DFT results

V2OF4 (space group C2/c) by r2SCAN+U => rms vibrational amplitude of V in the a direction at 298 K 0.073 Å, b-axis RMS displacement of V at 298 K 0.075 Å, rms displacement of V along c at 298 K 0.071 Å, rms vibrational amplitude of O in the a direction at 298 K 0.078 Å, b-axis RMS displacement of O at 298 K 0.095 Å, rms displacement of O along c at 298 K 0.098 Å
LiBa3IrO6 (space group C2/c) by r2SCAN => rms vibrational amplitude of Ir in the a direction at 298 K 0.066 Å, b-axis RMS displacement of Ir at 298 K 0.063 Å, rms displacement of Ir along c at 298 K 0.063 Å, rms vibrational amplitude of O in the a direction at 298 K 0.097 Å, b-axis RMS displacement of O at 298 K 0.095 Å, rms displacement of O along c at 298 K 0.095 Å
Ba-Al-Sn compound Ba3Al2Sn2 (space group Immm) by r2SCAN => rms vibrational amplitude of Ba in the a direction at 298 K 0.111 Å, b-axis RMS displacement of Ba at 298 K 0.110 Å, rms displacement of Ba along c at 298 K 0.116 Å, rms vibrational amplitude of Al in the a direction at 298 K 0.100 Å, b-axis RMS displacement of Al at 298 K 0.141 Å, rms displacement of Al along c at 298 K 0.101 Å
Ca3TeS2 (space group P-3m1) by r2SCAN+rVV10 => rms displacement of Ca along c at 298 K 0.094 Å, Ca RMS displacement ⊥ c at 298 K 0.095 Å, rms displacement of Te along c at 298 K 0.088 Å, Te RMS displacement ⊥ c at 298 K 0.090 Å, rms displacement of S along c at 298 K 0.091 Å, S RMS displacement ⊥ c at 298 K 0.090 Å
BiOF (space group Pnma) by r2SCAN+rVV10 => rms vibrational amplitude of F in the a direction at 298 K 0.128 Å, b-axis RMS displacement of F at 298 K 0.134 Å, rms displacement of F along c at 298 K 0.128 Å
Fe2Ge3O8 (space group C2/m) by r2SCAN+U => rms vibrational amplitude of O in the a direction at 298 K 0.075 Å, b-axis RMS displacement of O at 298 K 0.068 Å, rms displacement of O along c at 298 K 0.069 Å
silver indium gallium sulfide (Ag2InGaS4) (space group I-4) by r2SCAN => rms displacement of Ag along c at 298 K 0.184 Å, Ag RMS displacement ⊥ c at 298 K 0.174 Å, rms displacement of In along c at 298 K 0.116 Å, In RMS displacement ⊥ c at 298 K 0.118 Å, rms displacement of Ga along c at 298 K 0.108 Å, Ga RMS displacement ⊥ c at 298 K 0.109 Å
neodymium hafnium sulfide (Nd2HfS5) (space group Pnma) by r2SCAN => rms vibrational amplitude of Nd in the a direction at 298 K 0.085 Å, b-axis RMS displacement of Nd at 298 K 0.072 Å, rms displacement of Nd along c at 298 K 0.082 Å, rms vibrational amplitude of Hf in the a direction at 298 K 0.076 Å, b-axis RMS displacement of Hf at 298 K 0.074 Å, rms displacement of Hf along c at 298 K 0.073 Å